Simulation summary

According to DFT (r2SCAN), hexagonal Sc3Si5(10-10) (P-62m) has a WF of 4.39 eV.
At the hybrid DFT (HSE06) level, Mg2Mo3O8 (P63mc) shows a theoretical direct band gap of 2.98 eV and a theoretical E_gap with SO coupling of 2.98 eV.
At the r2SCAN+rVV10 level, MgIn2GeN4 (I-4) shows a shear modulus G of 72 GPa and a Young's modulus of 186 GPa.
At the DFT (r2SCAN) level, tetragonal Ta3Ru (P4/mmm) shows a cell volume per atom of 16.8 Å³/atom.
At the r2SCAN+rVV10 level, delafossite AgScO2 (R-3m) shows a bulk modulus of 141 GPa.
At the derived from HSE06, and from the Bethe-Salpeter equation (on r2SCAN's bands, from G0W0's gap), with any spin-orbit correction level, molybdic anhydride-II (P2_1/m) shows a first bright exciton energy with spin-orbit correction of 3.57 eV.
According to Boltzmann equation in PET-MAD, on a structure that the potential relaxed and DFT didn't, trigonal AlSiCN (P3m1) (temperature: 300, grain: 20) has a κl,avg (grain size 20 nm, 300 K, MLIP-BTE) of 29.70 W/(m K).
At the r2SCAN+rVV10 level, Ga4Al2Sb5As (P3m1) shows a bulk modulus of 59 GPa.
At the r2SCAN+rVV10 level, trigonal Pd3P2Se6S2 (P-3m1) shows a net spin moment of 0.00 μB per atom.
According to r2SCAN+U, orthorhombic RhVO4 (rhodium orthovanadate) (P2_12_12) (nonmagnetic calculation) has a volumetric mass density of 6.06 g/cm^3.
According to Boltzmann equation in PET-MAD, on a structure that the potential relaxed and DFT didn't, trigonal LiLuPt3Be13 (P3m1) (temperature: 300) has a proportion of lattice thermal conductivity due to interband phonon tunnelling at 300 K (Boltzmann transport, machine-learned interatomic potential) of 9.90 %, a relative contribution of four-phonon processes to the scattering of heat-carrying modes at 300 K, from the Boltzmann transport equation with a machine-learned potential of 5.3 %, a phonon mean free path at 50% cumulative lattice thermal conductivity at 300 K (BTE, machine-learning potential) of 24.3 nm, a κL along a at 300 K (MLIP, BTE) of 4.09 W/(m K), a MLIP-based phonon thermal conductivity in the b direction at 300 K from Boltzmann transport theory of 4.09 W/(m K) and a phonon thermal conductivity along the c axis at 300 K from the BTE with an ML potential of 2.63 W/(m K).
According to r2SCAN+rVV10, cubic Mg4Pt4GeSb3 (P-43m) has a volumetric mass density of 9.10 g/cm^3, an energy above the lowest-energy combination of other phases of 26 meV atom⁻¹, a crystal binding energy relative to isolated atoms of 4.39 eV per atom and a DOS at the Fermi level of 0.33 per eV per atom.